Formula  Space group  Case  Theory  Result
Na2AuCoO4  Cm  +0.75% biaxial strain in the (100) plane  OFR2  magnetic moment per atom 0.0 μ_B/atom
K3Na3H4F2  Cm, monoclinic  -  SevenNet-0 (machine-learned potential)  Voigt–Reuss–Hill shear modulus 11.29 GPa; VRH-averaged elastic modulus E 27.73 GPa; highest phonon frequency at q = 0 for the cell used in the calculation 769.5 cm⁻¹; E_mix (ref. K3H2F and Na3H2F, both P-3m1) 45.05 meV atom⁻¹; isotropic Poisson ratio (VRH) 0.228; longitudinal wave velocity of the polycrystalline aggregate 4.282 km s⁻¹